First-principles data

| Crystal | Symmetry | Method | Result |
|---|---|---|---|
| tetragonal Ag$_{2}$Rh$_{4}$HfSi | P4/mmm | MACE-MPA-0 (machine-learned potential) | Voigt–Reuss–Hill shear modulus 47.56 GPa; E$_{VRH}$ 131.6 GPa; second-order elastic constant C$_{11}$ 245.5 GPa; second-order elastic constant C$_{12}$ 135.0 GPa; second-order elastic constant C$_{13}$ 176.8 GPa; second-order elastic constant C$_{33}$ 224.3 GPa |
| rhombohedral BiIn$_{2}$Ag | R3m | mTASK | average DOS within approximately ±0.2 eV of the Fermi level 0.305 states/eV per atom; ⟨v$_{F}$⟩ 11.62 10⁵ m/s |